First-principles data

[r²SCAN+rVV10] adsorbate-free W (110) facet, F atom (bonded to 2 W of the surface) of reacted ClF3 (split into Cl (on W) and 3 × F (on W)), adsorbed at a surface density of 0.88 × 10¹⁴ per cm² (remark: other products may be lower): shortest bond length F-W (to the surface) = 2.11 Å, longest bond length F-W (to the surface) = 2.12 Å, height above the adsorbate-free surface's top heavy atom = 1.6 Å
[RPBE//rev-vdW-DF2] loss of one F atom from adsorbed Al(CH₃)F to the Mo(321) surface, leaving Al(CH₃)* and F*: activation barrier from the adsorbed reactant = 0.09 eV
[ωB97M-V without VV10//ωB97X-D3(BJ)] gaseous Co(OAc)2, name: bis(acetato)cobalt: dipole moment = 0.11 D
[transition-state theory with Eckart tunneling on ωB97M-V//ωB97X-D3(BJ)] gas-phase protolysis Ir(acac)(CO)2 + HCOOH → Ir(HCOO)(CO)2 + Hacac, Hacac: acetylacetone (enol), acac: acetylacetonate (remark: this method missed its lab check on rates; a lower saddle may exist): log10 of the reaction probability per collision (100 °C, high-pressure limit) = -9.5, log10 of the reaction probability per collision (200 °C, high-pressure limit) = -8.6, log10 of the reaction probability per collision (300 °C, high-pressure limit) = -8.0, log10 of the reaction probability per collision (400 °C, high-pressure limit) = -7.5
[PBE0-D3(BJ)//ωB97X-D3(BJ)] gas-phase electron-impact dissociative ionization InH(OH) + e⁻ → H⁺ + In(OH) + 2e⁻ (remark: not checked against measurements): thermochemical threshold energy at 0 K = 14.52 eV
[r²SCAN+rVV10 on rescaled rev-vdW-DF2 geometries] Cu substituting for one Si atom at a depth of 4.9 Å in Ni/Si-terminated NiSi(111), crystal axes b, a, c in order of increasing length (remark: the same calculation in rev-vdW-DF2 missed its lab check on pure metals): substitution energy (Cu taken from solid Cu, Si returned to solid Si) = 1.28 eV
[transition-state theory on HSE06-D3(BJ)//r²SCAN+rVV10] amorphous SiO2 with 4.1 OH per nm², reaction O-H* + Mo(PhEt)2 → O-Mo(PhEt)(PhEt·H)* (Mo(PhEt)2 = bis(ethylbenzene)molybdenum) at a full inhibitor layer of bis(dimethylamino)dimethylsilane (bound by SiMe2(NMe2)2 + H* → SiC4H12N* + C2H7N; 2.1 per nm²), 1.45 nm² cell, gas at 10 Pa (remark: not checked against measurements; one patch of a glass that a learned potential made; the product can fall back, so it assumes a further step that takes 1 s; the slab has a lower form; with estimated vibrations): log10 of the net rate per site in s⁻¹, ignoring competing reactions (150 °C) = -27.5, log10 of the net rate per site in s⁻¹, ignoring competing reactions (250 °C) = -25.2, log10 of the net rate per site in s⁻¹, ignoring competing reactions (350 °C) = -23.7
[r2SCAN] a-In–Ga–Zn–O with cation ratio In:Ga:Zn = 2:1:1, O atom (bonded to 1 In and 3 Zn; 3.39 Å from the defect) at interstitial H (charge +1; as a hydroxyl; nearest metals Ga at 2.5 Å, Zn at 2.6 Å, In at 2.7 Å, Zn at 2.8 Å and In at 3.0 Å) (remark: not checked against measurements; a learned potential made the glass; includes a lasting rearrangement of the glass; without the cell's charged background, about 0.2 eV higher per unit of positive charge; with the core hole its sign may differ): initial-state O 1s binding-energy shift (relative to its element's mean in the defect-free film) = 0.25 eV, initial-state O 1s binding-energy shift (relative to the same atom without the defect) = 0.16 eV